First-principles data

single Ru adatom on Mo(110)-(2×1)-O with 0.5 ML of O in threefold hollow sites, including reactions with the surface | RPBE (remark: the same calculation in r2SCAN+rVV10 missed its lab check; it reacts with the surface, and a lower structure may well be missing) | adsorption energy relative to the isolated gas-phase atom (positive = exothermic) 4.15 eV
Cu monomer on Ta(110), no chemical reaction with the support | RPBE (remark: the same calculation in r2SCAN+rVV10 missed its lab check) | adsorption energy relative to the isolated gas-phase atom (positive = exothermic) 3.26 eV
Nb monomer on Cu(111), no chemical reaction with the support | DFT-PBEsol (remark: the same calculation in r2SCAN+rVV10 missed its lab check; the program warned about an electronic state) | adsorption energy relative to the isolated gas-phase atom (positive = exothermic) 3.95 eV
single Ru atom adsorbed on monolayer MoSe2, no chemical reaction with the support | HSE06+D3(BJ)//r2SCAN+rVV10 (remark: the same calculation in r2SCAN+rVV10 missed its lab check) | adsorption energy relative to the isolated gas-phase atom (positive = exothermic) 2.38 eV